Computed values

crystal & symmetry & case & method & remark & result \\
\hline
GaInNSb & Pmm2 & - & MACE-MPA-0 (machine-learned potential) & doubtful: it relaxed to a cell whose proportions differ from the given one's by over 8% & mean atomic volume 21.5 Å³ per atom \\
fluorite-type CoSi2 & - & at 12 GPa & PBE & without LO-TO splitting & ω_max(Γ) 369 1/cm \\
Ti2WMoAl12 & P4/mmm & - & PET-OMat-S (machine-learned potential) & - & softest optical mode frequency at q = 0 (negative if unstable) 72.27 1/cm \\
InCd3 & Immm & +0.8% axial strain in the [100] direction & r2SCAN & - & electronic DOS in a window of about ±0.2 eV centered on the Fermi energy 0.292 states/eV per atom; mean magnitude of the group velocity on the Fermi surface 13.10 10⁵ m/s \\